[r²SCAN] IrNiP2Ta2 [P21/m], SL with (m, n) = (4, 4): Ir–neighbour distance averaged over the 12 closest atoms = 2.723 angstrom, Ni–neighbour distance averaged over the 12 closest atoms = 2.650 angstrom